Calculated properties

ωB97X-D3(BJ) gives the abstraction reaction Si(OCH3)4 + Cl → Si(OCH2)(OCH3)3 + HCl in the gas phase a C-H distance (reacting bond in the first reactant) of 1.10 Å, a C-H Mayer bond order (reacting bond in the first reactant) of 0.97 and a Hirshfeld charge on the C at the reaction site in the first reactant of -0.02 e.
DFT (r2SCAN) predicts that Ta migration by the interstitial mechanism in α-Al2O3 in R-3c (path: the lowest for long-range travel along one line, charge +2) (remark: not checked against measurements) has a migration barrier of 2.74 eV.